Relaxed structures from a DFT study of the reaction Ru(CH3)Cp(CO)2* → RuCp(CO)2* + CH3* on Ru(0001) precovered with 6.3 CH3 per nm²

They can include metastable forms and reference structures, such as a clean host or a free molecule. Learned potentials proposed many of the starting structures, and made any amorphous part.

A slab (C10H30Ru100), relaxed in rev-vdW-DF2 with the first 50 atoms held:
140
Lattice="13.5531 0 0 -6.7765 11.7373 0 0 0 25" pbc="T T F"
Ru 0 1.565 6
Ru 2.711 1.565 6
Ru 5.421 1.565 6
Ru 8.132 1.565 6
Ru 10.842 1.565 6
Ru -1.355 3.912 6
Ru 1.355 3.912 6
Ru 4.066 3.912 6
Ru 6.777 3.912 6
Ru 9.487 3.912 6
Ru -2.711 6.26 6
Ru 0 6.26 6
Ru 2.711 6.26 6
Ru 5.421 6.26 6
Ru 8.132 6.26 6
Ru -4.066 8.607 6
Ru -1.355 8.607 6
Ru 1.355 8.607 6
Ru 4.066 8.607 6
Ru 6.776 8.607 6
Ru -5.421 10.955 6
Ru -2.711 10.955 6
Ru 0 10.955 6
Ru 2.711 10.955 6
Ru 5.421 10.955 6
Ru 1.355 0.782 8.138
Ru 4.066 0.782 8.138
Ru 6.777 0.782 8.138
Ru 9.487 0.782 8.138
Ru 12.198 0.782 8.138
Ru 0 3.13 8.138
Ru 2.711 3.13 8.138
Ru 5.421 3.13 8.138
Ru 8.132 3.13 8.138
Ru 10.843 3.13 8.138
Ru -1.355 5.477 8.138
Ru 1.355 5.477 8.138
Ru 4.066 5.477 8.138
Ru 6.777 5.477 8.138
Ru 9.487 5.477 8.138
Ru -2.711 7.825 8.138
Ru 0 7.825 8.138
Ru 2.711 7.825 8.138
Ru 5.421 7.825 8.138
Ru 8.132 7.825 8.138
Ru -4.066 10.172 8.138
Ru -1.355 10.172 8.138
Ru 1.355 10.172 8.138
Ru 4.066 10.172 8.138
Ru 6.777 10.172 8.138
Ru -0.009 1.548 10.282
Ru 2.717 1.55 10.275
Ru 5.429 1.552 10.256
Ru 8.123 1.552 10.254
Ru 10.839 1.573 10.288
Ru -1.366 3.913 10.282
Ru 1.361 3.918 10.251
Ru 4.081 3.905 10.254
Ru 6.767 3.885 10.263
Ru 9.495 3.909 10.251
Ru 0.007 6.234 10.268
Ru 2.704 6.25 10.284
Ru -2.706 6.274 10.258
Ru 5.419 6.279 10.262
Ru 8.141 6.268 10.254
Ru -4.061 8.611 10.264
Ru -1.374 8.611 10.267
Ru 1.37 8.604 10.266
Ru 4.069 8.617 10.287
Ru 6.765 8.606 10.283
Ru 2.72 10.95 10.266
Ru -5.418 10.956 10.27
Ru -2.711 10.958 10.271
Ru 0 10.983 10.291
Ru 5.414 10.958 10.287
Ru 1.362 0.82 12.345
Ru 9.431 0.759 12.337
Ru 0.051 3.15 12.313
Ru 2.677 3.108 12.316
Ru 8.133 3.167 12.318
Ru 4.112 5.442 12.338
Ru 9.461 5.431 12.312
Ru 6.832 5.497 12.304
Ru 5.399 7.833 12.332
Ru 0.001 7.855 12.276
Ru 8.125 7.872 12.345
Ru -4.078 10.149 12.349
Ru -1.337 10.125 12.337
Ru 1.347 10.123 12.335
Ru 4.076 10.154 12.34
Ru 4.111 0.783 12.353
Ru 12.137 0.788 12.373
Ru 10.883 3.08 12.378
Ru 5.381 3.192 12.355
Ru -1.392 5.495 12.36
Ru 1.387 5.527 12.379
Ru -2.687 7.756 12.382
Ru 2.745 7.784 12.373
Ru 6.797 10.143 12.361
Ru 6.765 0.78 12.6
C 1.408 2.346 14.062
C 8.189 4.748 14.056
C 0.061 9.322 14.051
C -5.408 9.374 14.056
H 9.284 0.63 14.256
H 4.202 0.834 14.257
C 5.367 0.82 14.288
C 8.148 0.821 14.29
C 11.471 2.262 14.289
C 4.834 4.152 14.254
H -1.585 5.809 14.338
C 1.867 6.396 14.295
C -2.184 6.79 14.264
H 11.968 1.239 14.396
H 1.344 1.281 14.435
H 4.476 5.225 14.36
H 7.326 5.35 14.438
H 2.437 7.378 14.4
H 0.533 2.879 14.497
H 8.075 3.722 14.479
H 9.09 5.176 14.547
H 0.102 8.307 14.489
H 8.15 8.343 14.499
H -0.839 9.81 14.496
H 0.966 9.841 14.46
H -4.496 9.891 14.466
H 7.257 9.897 14.502
H 2.297 2.785 14.562
H -1.415 2.956 14.819
H 4.094 3.54 14.79
H 5.766 4.161 14.838
H 2.478 5.669 14.85
H -3.109 6.565 14.814
H 0.928 6.558 14.846
H 5.595 1.724 14.87
H 8.044 1.763 14.85
H 10.538 2.164 14.863
H -1.591 7.491 14.867
H -1.217 11.677 14.917
H 7.831 0.002 14.952
